According to HISS, TiCu<sub>2</sub>Al (space group Fm-3m) (-1.5% strain applied along the [110] axis) has a N(E) within ~0.2 eV of E<sub>F</sub> of 0.315 states/eV per atom, a mean magnitude of the group velocity on the Fermi surface of 6.818 10⁵ m/s, an E(ε) − E(0) of 1.706 meV per atom and a uniaxial tensile stress (negative in compression) of -2.529 GPa.
At the HSE level, YTaN<sub>2</sub> (space group P6<sub>3</sub>/mmc) shows a N(E) within ~0.2 eV of E<sub>F</sub> of 0.016 states/eV per atom, a VRH shear modulus G of 184.8 GPa, a VRH-averaged elastic modulus E of 450.9 GPa, a stiffness matrix element C11 of 502.3 GPa, a stiffness matrix element C12 of 147.5 GPa and a stiffness matrix element C13 of 139.9 GPa.
At the HSE level, BaPdSnSi<sub>2</sub> (space group I4mm) (+4.5% shear, axes [001] and [110]) shows a N(E) within ~0.2 eV of E<sub>F</sub> of 0.305 states/eV per atom, an E(ε) − E(0) of 6.756 meV per atom and a τ<sub>shear</sub> of 2.112 GPa.
At the OFR2 level, AuCd-type MoPt (+1% strain applied along the [001] axis) shows a N(E) within ~0.2 eV of E<sub>F</sub> of 0.695 states/eV per atom, a mean magnitude of the group velocity on the Fermi surface of 3.850 10⁵ m/s, an E(ε) − E(0) of 1.740 meV per atom and a uniaxial tensile stress (negative in compression) of 4.067 GPa.
At the HSE level, bct indium metal (uniaxial strain ∥ [110]: +1.6%, transverse dimensions constant) shows a N(E) within ~0.2 eV of E<sub>F</sub> of 0.374 states/eV per atom and a mean magnitude of the group velocity on the Fermi surface of 17.86 10⁵ m/s.
According to HSE, Cu<sub>3</sub>PTe<sub>4</sub> (space group P-43m) has a N(E) within ~0.2 eV of E<sub>F</sub> of 0.169 states/eV per atom, a VRH shear modulus G of 22.34 GPa, a VRH-averaged elastic modulus E of 59.10 GPa, a stiffness matrix element C11 of 74.82 GPa, a stiffness matrix element C12 of 45.81 GPa and a stiffness matrix element C44 of 29.85 GPa.
According to SCAN, GaB<sub>2</sub>NSb<sub>2</sub> (space group P3m1) has a N(E) within ~0.2 eV of E<sub>F</sub> of 0.077 states/eV per atom.
According to r²SCAN, Sr2Ga3Al4Si (space group P-4m2) has a N(E) within ~0.2 eV of E<sub>F</sub> of 0.202 states/eV per atom.
According to GGA-PBEsol, BaCuZnIn (space group R3m) has a N(E) within ~0.2 eV of E<sub>F</sub> of 0.632 states/eV per atom, a mean magnitude of the group velocity on the Fermi surface of 4.282 10⁵ m/s, a VRH shear modulus G of 18.36 GPa, a VRH-averaged elastic modulus E of 48.49 GPa, a stiffness matrix element C11 of 93.30 GPa and a stiffness matrix element C12 of 49.36 GPa.
According to GGA-PBEsol, Mo<sub>3</sub>WN<sub>2</sub> (space group Pmm2) (uniaxial strain ∥ [001]: +2%, transverse dimensions constant) has a N(E) within ~0.2 eV of E<sub>F</sub> of 0.390 states/eV per atom, an E(ε) − E(0) of 8.583 meV per atom and a uniaxial tensile stress (negative in compression) of 11.33 GPa.
According to DFT-LDA, CdNiSnSe<sub>4</sub> (space group I-4) (keeping the CdZnSnSe<sub>4</sub> lattice) has a N(E) within ~0.2 eV of E<sub>F</sub> of 0.729 states/eV per atom, a near-E<sub>F</sub> spin polarization of -59.35 % and a maximum local spin moment of 1.026 Bohr magnetons.
At the HSE level, Ti<sub>2</sub>WPd (space group P4/mmm) shows a N(E) within ~0.2 eV of E<sub>F</sub> of 0.551 states/eV per atom, a mean magnitude of the group velocity on the Fermi surface of 4.650 10⁵ m/s, a VRH shear modulus G of 59.30 GPa, a VRH-averaged elastic modulus E of 160.8 GPa, a stiffness matrix element C11 of 271.6 GPa and a stiffness matrix element C12 of 176.5 GPa.
At the DFT-LDA level, Mn3Rh (space group Pm-3m) shows a N(E) within ~0.2 eV of E<sub>F</sub> of 1.448 states/eV per atom and a mean magnitude of the group velocity on the Fermi surface of 3.219 10⁵ m/s.
According to optB86b-vdW, AuGeBi (space group P3m1) has a N(E) within ~0.2 eV of E<sub>F</sub> of 0.491 states/eV per atom and a mean magnitude of the group velocity on the Fermi surface of 10.94 10⁵ m/s.
According to HISS+SOC, WCuAl (space group P3<sub>1</sub>12) has a N(E) within ~0.2 eV of E<sub>F</sub> of 0.271 states/eV per atom.
At the optB86b-vdW level, TiPtHg (space group P4/nmm) (+2.4% shear, axes [100] and [001]) shows a N(E) within ~0.2 eV of E<sub>F</sub> of 0.908 states/eV per atom.
According to HSE, α-Ti (space group P63/mmc) has a N(E) within ~0.2 eV of E<sub>F</sub> of 0.564 states/eV per atom and a mean magnitude of the group velocity on the Fermi surface of 4.224 10⁵ m/s.
According to r2SCAN+SOC, Cu5Sn (space group F-43m) has a N(E) within ~0.2 eV of E<sub>F</sub> of 0.398 states/eV per atom.
At the HSE level, InSbO2 (space group R-3m) shows a N(E) within ~0.2 eV of E<sub>F</sub> of 0.136 states/eV per atom.
At the GGA-PBEsol level, NiB (space group Cmcm) (+2.25% shear strain between [100] and [010]) shows a N(E) within ~0.2 eV of E<sub>F</sub> of 0.286 states/eV per atom, a mean magnitude of the group velocity on the Fermi surface of 4.541 10⁵ m/s, an E(ε) − E(0) of 1.721 meV per atom and a τ<sub>shear</sub> of 3.135 GPa.
According to r2SCAN+D3(BJ)-ATM+SOC, Ta<sub>3</sub>Nb (space group Cmcm) has a N(E) within ~0.2 eV of E<sub>F</sub> of 1.262 states/eV per atom.
According to HSE, Ba<sub>2</sub>Mg<sub>3</sub>Ge (space group R-3m) has a N(E) within ~0.2 eV of E<sub>F</sub> of 0.536 states/eV per atom, a VRH shear modulus G of 17.38 GPa, a VRH-averaged elastic modulus E of 43.38 GPa, a stiffness matrix element C11 of 53.81 GPa, a stiffness matrix element C12 of 20.79 GPa and a stiffness matrix element C13 of 15.53 GPa.
At the r2SCAN+SOC level, TiTaNbIr (space group F-43m) shows a N(E) within ~0.2 eV of E<sub>F</sub> of 0.737 states/eV per atom and a mean magnitude of the group velocity on the Fermi surface of 3.591 10⁵ m/s.
According to r2SCAN-L, Mo<sub>5</sub>PtAl<sub>2</sub> (space group P-4m2) has a N(E) within ~0.2 eV of E<sub>F</sub> of 0.740 states/eV per atom.